DFT results

- In2TaSbO8 (Cm): DFT-PBE theoretical band gap 1.54 eV